DFT results

LAK on r2SCAN geometries run on InGaZnO₄ (amorphous), In atom (bonded to 5 O at 2.03 to 2.24 Å), melt-quench model no. 3, without defects (remark: such values missed their lab check, which had only other elements; a learned potential made the glass) finished: ¹¹⁵In C_Q = -277 MHz